PtLiZn in I4mm | LDA | electronic density of states near the Fermi level (within about 0.2 eV) 0.267 states/eV per atom | mean magnitude of the group velocity on the Fermi surface 6.990 10⁵ m/s
antiperovskite Mn$_{4}$N in Pm$\bar{3}$m, ε = +1.5% along [001], all other strain components zero | r2SCAN+rVV10 | electronic density of states near the Fermi level (within about 0.2 eV) 0.850 states/eV per atom | DOS spin polarization near E$_{F}$ -65.89 % | largest local spin magnetic moment μ$_{spin}$ 3.903 μ_B | E$_{strained}$ − E$_{unstrained}$ 1.549 meV per atom | σ (uniaxial, tension positive) 2.514 GPa [measured: unstrained Mn4N (Pm-3m): ordered moment 3.8 μB (for Mn, 1a site)]
BeCdGe$_{2}$Bi$_{4}$ in I$\bar{4}$ | r2SCAN+SOC | electronic density of states near the Fermi level (within about 0.2 eV) 0.127 states/eV per atom
tetragonal perovskite SrRuO$_{3}$ in I4/mcm, under biaxial strain of -1% in the (110) plane | r2SCAN | electronic density of states near the Fermi level (within about 0.2 eV) 0.247 states/eV per atom | DOS spin polarization near E$_{F}$ -93.28 % | largest local spin magnetic moment μ$_{spin}$ 1.234 μ_B | E$_{strained}$ − E$_{unstrained}$ 3.106 meV per atom | average in-plane stress (tensile positive) -4.248 GPa [measured: unstrained SrRuO3 (perovskite, Pnma): ordered moment 1.4 μB (for Ru, neutron diffraction)]
LaAuGa$_{3}$ in I4mm, in the LaNiGa$_{3}$ lattice | mBEEF | electronic density of states near the Fermi level (within about 0.2 eV) 0.248 states/eV per atom
Cu$_{3}$O in P$\bar{3}$1m | AM05 | electronic density of states near the Fermi level (within about 0.2 eV) 0.236 states/eV per atom
Nb$_{8}$Ag in I4/mmm | r2SCAN | electronic density of states near the Fermi level (within about 0.2 eV) 0.932 states/eV per atom
MnCrB$_{2}$ in Amm2 | HSE06 | electronic density of states near the Fermi level (within about 0.2 eV) 0.243 states/eV per atom | DOS spin polarization near E$_{F}$ -2.03 % | largest local spin magnetic moment μ$_{spin}$ 3.319 μ_B
CdWN$_{2}$ in P6$_{3}$/mmc | PBEsol | electronic density of states near the Fermi level (within about 0.2 eV) 0.136 states/eV per atom
VCrIr3Co3 in P-6m2 | mBEEF (remark: doubtful) | electronic density of states near the Fermi level (within about 0.2 eV) 0.692 states/eV per atom | DOS spin polarization near E$_{F}$ -43.04 % | largest local spin magnetic moment μ$_{spin}$ 2.701 μ_B
SnGe$_{3}$ in P$\bar{4}$m2, under biaxial strain of +1% in the (001) plane | TPSS | electronic density of states near the Fermi level (within about 0.2 eV) 0.069 states/eV per atom | E$_{strained}$ − E$_{unstrained}$ 1.564 meV per atom | average in-plane stress (tensile positive) 0.895 GPa
D022 TiAl$_{3}$ | rev-vdW-DF2 | electronic density of states near the Fermi level (within about 0.2 eV) 0.441 states/eV per atom | mean magnitude of the group velocity on the Fermi surface 4.627 10⁵ m/s
HgZnPb$_{2}$As$_{4}$ in I$\bar{4}$ | HSE06 | electronic density of states near the Fermi level (within about 0.2 eV) 0.022 states/eV per atom
Y$_{4}$SbS$_{3}$ in I4/mmm | HSE06 (remark: doubtful: the average over energy may be far from the value at the Fermi level itself, and can even change the other way) | electronic density of states near the Fermi level (within about 0.2 eV) 0.364 states/eV per atom
MgCu$_{2}$SnS$_{4}$ in P$\bar{4}$2m, in the MgCu$_{2}$SnSe$_{4}$ lattice | MS-PBEl | electronic density of states near the Fermi level (within about 0.2 eV) 0.205 states/eV per atom
PtNiSi in P3m1, ε = +3.6% along [1$\bar{1}$00], all other strain components zero | r2SCAN+SOC | electronic density of states near the Fermi level (within about 0.2 eV) 0.394 states/eV per atom | E$_{strained}$ − E$_{unstrained}$ 15.56 meV per atom | σ (uniaxial, tension positive) 9.898 GPa
Ti$_{3}$WPt$_{2}$ in P4/mmm | PBEsol+SOC | electronic density of states near the Fermi level (within about 0.2 eV) 0.926 states/eV per atom
BaLaCd$_{2}$Sn$_{2}$ in P$\bar{3}$m1 | v2-sregTM | electronic density of states near the Fermi level (within about 0.2 eV) 0.487 states/eV per atom
SrInN in P4/nmm | PBEsol | electronic density of states near the Fermi level (within about 0.2 eV) 0.173 states/eV per atom
MgCu$_{3}$B in Pm$\bar{3}$m | LAK | electronic density of states near the Fermi level (within about 0.2 eV) 0.317 states/eV per atom
NbS2 in R-3m | r2SCAN+rVV10 | electronic density of states near the Fermi level (within about 0.2 eV) 0.616 states/eV per atom | mean magnitude of the group velocity on the Fermi surface 4.378 10⁵ m/s
MoNi in P21/m | PBEsol | electronic density of states near the Fermi level (within about 0.2 eV) 0.903 states/eV per atom | shear modulus (VRH average) 82.33 GPa | Hill Young's modulus E$_{H}$ 223.8 GPa | free-carrier plasma energy averaged over all directions 5.599 eV | orientationally averaged ρλ figure of merit 7.269 10⁻¹⁶ Ω m² | ν$_{VRH}$ 0.359
Ni3Al in Fm-3m | r2SCAN | electronic density of states near the Fermi level (within about 0.2 eV) 0.693 states/eV per atom | mean magnitude of the group velocity on the Fermi surface 3.085 10⁵ m/s
HfPd$_{6}$In in P4/mmm | HSE06 | electronic density of states near the Fermi level (within about 0.2 eV) 0.150 states/eV per atom
VNiGa in I4mm, on the lattice of VRuGa | PBEsol | electronic density of states near the Fermi level (within about 0.2 eV) 1.026 states/eV per atom | mean magnitude of the group velocity on the Fermi surface 2.591 10⁵ m/s | free-carrier plasma energy averaged over all directions 3.971 eV | basal-plane Drude plasma energy ħω_p 4.010 eV | unscreened plasma frequency along c 3.893 eV | orientationally averaged ρλ figure of merit 9.217 10⁻¹⁶ Ω m²
MnFe2Co3 in P4/mmm, -1.2% biaxial strain in the (110) plane | HSE06 | electronic density of states near the Fermi level (within about 0.2 eV) 0.201 states/eV per atom | DOS spin polarization near E$_{F}$ -5.03 % | largest local spin magnetic moment μ$_{spin}$ 3.637 μ_B | E$_{strained}$ − E$_{unstrained}$ 4.106 meV per atom | average in-plane stress (tensile positive) -4.569 GPa
BaCuP in P6$_{3}$/mmc | EV93 | electronic density of states near the Fermi level (within about 0.2 eV) 0.117 states/eV per atom
Ag$_{8}$CuNi in Cmmm, (001) biaxial strain, ε$_{∥}$ = +3%, ε$_{⊥}$ = 0 | PBEsol | electronic density of states near the Fermi level (within about 0.2 eV) 0.323 states/eV per atom | E$_{strained}$ − E$_{unstrained}$ 21.27 meV per atom | average in-plane stress (tensile positive) 6.758 GPa
SrErIr$_{4}$ in F$\bar{4}$3m | PBEsol (remark: doubtful) | electronic density of states near the Fermi level (within about 0.2 eV) 1.839 states/eV per atom | DOS spin polarization near E$_{F}$ -53.51 %
BaLaV2O5 in P4/mmm | MS1 | electronic density of states near the Fermi level (within about 0.2 eV) 0.496 states/eV per atom | DOS spin polarization near E$_{F}$ 80.52 % | largest local spin magnetic moment μ$_{spin}$ 1.902 μ_B
Ti$_{4}$C in I4$_{1}$/amd | HSE06 | electronic density of states near the Fermi level (within about 0.2 eV) 0.628 states/eV per atom
Ti$_{3}$S$_{2}$Se$_{4}$ in P3m1 | optB88-vdW | electronic density of states near the Fermi level (within about 0.2 eV) 0.278 states/eV per atom